DFT results

| formula | space group | case | method | result |
|---|---|---|---|---|
| InB2P3 | P63/m | - | r²SCAN+rVV10 | E_form 0.1 eV atom⁻¹ |
| CaAu3Ni2 | P6/mmm | on the lattice of BaAu3Ni2 | PBEsol+SOC | electronic density of states near the Fermi level (within about 0.2 eV) 0.725 states/eV per atom; maximum spin magnetic moment on a single atom 0.167 μB; maximum absolute local orbital moment 0.007 μB |
| Mn2Ru4SiGe | P4/mmm | - | SevenNet-0 (machine-learned potential) | E_form -0.4 eV atom⁻¹ |
| W6PtRh | P4/mmm, No. 123 | +2% uniaxial strain along [001], other dimensions held | r2SCAN | ⟨d_NN⟩ 2.801 Å; smallest first-neighbour distance of tungsten 2.801 Å; maximum first-shell W–neighbour separation r_max 2.837 Å |